DFT results

[PBEsol] rhombohedral KTlI2(11-20) slab in R-3m, no. 166, 7.4 Å film: surface energy = 0.19 J/m²
[r2SCAN+rVV10] α-NiMoO4, Se dopant on a Mo site (SeMo) (site 2 of 2), 1 in 4: net μ_spin per cell = 8 Bohr magnetons, largest local magnetic moment (spin contribution) = 1.684 Bohr magnetons
[LDA] rhombohedral Cs2InBiI6(10-10) slab in R-3, no. 148, 7.7 Å film (remark: doubtful: it includes the strain energy of another functional's geometry): surface energy = 0.17 J/m²
[LAK] Si2AsNO in P21: average volume per atom = 15.8 Å^3/atom
[HSE06] orthorhombic Sr8MgIn2(0 0 1) slab in Immm, no. 71, 16.1 Å film: computed E_gap = 0.00 eV
[HSE06] trigonal Nb2W3Mo4(11-20) slab in P-3m1, no. 164, 8.9 Å film: DOS within ~0.2 eV of EF = 0.526 states/eV per atom
[optB88-vdW] GaAl2C in P63/mmc, Si substituting for Ga, 25% Si: DOS within ~0.4 eV of EF = 0.204 states/eV per atom
[MACE-MPA-0 (machine-learned potential)] trigonal Sc2C in P-3m1, no. 164, Sb dopant on a Sc site (SbSc), 1 in 18: ΔE_sub = 1.07 eV
[r2SCAN+rVV10] orthorhombic YLuS3 in Cmcm, no. 63: formation energy per atom = -2.47 eV per atom
[r2SCAN] rhombohedral V2CS(11-20) slab in R-3m, no. 166, 6.1 Å film (remark: doubtful): E_vac − EF = 4.48 eV
[PET-MAD-S 1.6 (machine-learned potential)] tetragonal CaMg8Rh4 in I4/mmm, no. 139: C44 = 25.04 GPa, isotropic Poisson ratio (VRH) = 0.289
[PBEsol+D3(BJ)] rhombohedral ordered AlP0.5As0.5 in R-3m, no. 166, neutral antisite As on the P sublattice (AsP), 32-atom cell, from the pure elements (remark: doubtful: it includes the strain energy of another functional's geometry): formation energy = 0.23 eV